With DFT-r2SCAN, we obtain for tetragonal Li2Pd3H3 [No. 139] a calculated density of 7.13 g/cc, an E_compound − E_competing phases of 32 meV per atom, a cohesive energy of 3.14 eV/atom and a D(EF) of 0.11 per eV per atom.
Calculations on tetragonal TiVH3 [No. 129] with DFT-r2SCAN yield a calculated density of 4.59 g/cc, a cohesive energy of 3.68 eV/atom and a D(EF) of 0.284 per eV per atom.